DFT results

CuIn in P6₃/mmc, no. 194, Cd_In, 1-in-12 replacement / N12 (remark: doubtful: it includes the strain energy of another functional's geometry) / substitution energy: -0.04 eV
Ca₂Pd₄SnSi₃ in P4̄m2, no. 115, As_Sn, 1-in-4 replacement / r²SCAN+rVV10 / substitution energy: -0.02 eV
fergusonite lanthanum niobate, As_Nb, 1-in-4 replacement / PET-OMat-S (machine-learned potential) (remark: doubtful) / substitution energy: 4.44 eV
Sc₃CoAl₃Sn₂ in P31m, no. 157, Cd_Al, 1-in-9 replacement / DFT-PBEsol / substitution energy: 0.61 eV
HfZr₂TiO₈ in C2/m, no. 12, N_O (next to 1 Hf and 2 Zr), 1-in-24 replacement / hybrid DFT (HSE06) (remark: doubtful: it includes the strain energy of another functional's geometry) / substitution energy: 5.67 eV
NbRh in P2/m, no. 10, Au_Rh (site 2 of 2), 1-in-12 replacement / DFT (r2SCAN) / substitution energy: 0.46 eV
NbCoAl₅ in P4/mmm, no. 123, Ir_Co, 1-in-4 replacement / DFT (LDA) (remark: doubtful: it includes the strain energy of another functional's geometry) / substitution energy: -0.50 eV
L10 titanium aluminide, Ru_Ti, 1-in-16 replacement / vdW-DF2 (remark: doubtful: it includes the strain energy of another functional's geometry) / substitution energy: 0.00 eV